Calculated properties

alpha-Al2O3 (R-3c), Sc on Al's site, charge -1, 1 unpaired electron; HSE; Sc–O distance (4th nearest O atom): 2.17 Å; spring constant along the line from scandium to the 4th closest oxygen atom: 5.2 eV/Å²; Sc–O distance (5th nearest O atom): 2.18 Å; spring constant along the line from scandium to the 5th closest oxygen atom: 5.9 eV/Å²; Sc–O distance (6th nearest O atom): 2.20 Å; spring constant along the line from scandium to the 6th closest oxygen atom: 5.3 eV/Å²
titanium nitride TiN (Fm3̄m, no. 225), atomic Cl_ads on the (100) face, surface: vicinal (501) (no reconstruction), step-edge direction: [010], terrace width: 10.5 Å, coverage: 1 Cl per 8.4 Å of step, adsorption site: step, coordination: 1 Ti (step edge) + 1 Ti (step foot); r2SCAN+rVV10 on rescaled PBEsol geometries (remark: not checked against measurements); energy relative to the most stable terrace site: -0.92 eV
m-ZrO₂, C-Al pair (C(O)–Al(Zr)), charge 0, spin 1/2, on the O site with 3 Zr at a mean 2.09 Å, about C1 symmetry, nucleus: O with 1 C at 1.45 Å and 3 Zr at 2.15 to 2.29 Å, 1.45 Å from the atom with the most spin; r2SCAN on HSE06 geometries (remark: this charge is never the stable one; in a test radical the isotropic part was over 25% off the all-electron value); isotropic part of the ¹⁷O hyperfine tensor: -19.8 MHz; A_dip(¹⁷O) (A∥ = A_iso + 2A_dip): -12.4 MHz
zircon-type ZrSiO₄, O-site F, charge 0, spin 1/2, about Cs symmetry, nucleus: F with 1 Si at 1.65 Å and 1 Zr at 2.28 Å, part of the defect, 2.83 Å from the atom with the most spin; HSE (remark: this charge is never the stable one; in a test radical the isotropic part was over 25% off the all-electron value); smallest-magnitude principal value of the ¹⁹F hyperfine tensor: 512 MHz; principal fluorine-19 hyperfine coupling of intermediate magnitude: 514 MHz; largest-magnitude ¹⁹F HFC tensor principal component: 596 MHz; core-polarization contribution to the isotropic ¹⁹F hyperfine constant: -6.71 MHz